DFT results

α-cristobalite SiO2(101) with 4.9 single silanols per nm², reaction Ga-O-H* + AlMe3 → Ga-O-AlMe2* + CH4 (next cycle's ligand exchange; following O-H* + GaMe3 → O-GaMe2* + CH4 and then O-GaMe2* + H2O → O-GaMe(OH)* + CH4 and then O-GaMe(OH)* + H2O → O-Ga(OH)2* + CH4; the grafted Ga is bonded to one O and one OH of the surface), 1.63 nm² cell / r2SCAN+rVV10 (remark: this method missed its lab check on barriers; the starting surface has a lower form) / activation energy from the adsorbed state: 0.79 eV / energy of the transition state with respect to the infinitely separated reactants: -0.71 eV / reverse barrier height measured from the adsorbed product state: 1.50 eV